Simulation summary

DFT (PBE) gives trigonal Co2PtNi9 (P-3m1) a ρ of 10.24 g/cm^3, an average nearest-neighbor distance of 2.484 Å, a unit-cell edge length a of 5.050 Å, a c of 6.173 Å and a mean Co–neighbor distance (12 nearest neighbors) of 2.511 Å.

PET-OMAD-S (machine-learned potential) predicts that YInAlN3 (Imm2) has an atomic volume of 12 Å3/atom.

optB88-vdW gives monoclinic PtNi3 (C2/m) a N(E) within ~0.2 eV of EF of 1.619 states/eV per atom, a spin polarization around the Fermi energy of -69.23 % and a highest spin moment of any atom of 0.678 Bohr magnetons.

DFT (PBEsol) predicts that a neutral O vacancy (next to 1 Ir and 2 Ti) in TiIrO4 (P-421m) (24-atom cell, from the pure elements) has an E_form of 3.5 eV.